Simulation summary

tetragonal Li2Cu2O(SO4)2 (P42, No. 77) / r2SCAN (remark: without LO-TO splitting) / highest phonon wavenumber at q = 0 (without LO–TO splitting): 1228 1/cm
SrPS4 (P-1), holes / HSE06 + SOC / maximum PF/τ at 300 K: 4.5 ×10¹⁰ W/(m K² s) / maximum PF/τ at 600 K: 12 ×10¹⁰ W/(m K² s) / maximum PF/τ at 900 K: 17 ×10¹⁰ W/(m K² s)
tetragonal AgCd2AlO4 (I-42m, No. 121) / HSE06 + SOC / intrinsic conductivity normalised by the relaxation time τ at 900 K: 0.0035 ×10¹⁸ per Ω m s
double perovskite Ca2CoWO6 / r2SCAN+U / αV/3 at 1000 K: 11.4 ×10⁻⁶ K⁻¹